DFT results

According to DFT (PBE), WC-type NbN (remark: without LO-TO splitting) has a maximum zone-center phonon frequency (no LO-TO splitting) of 521 cm⁻¹.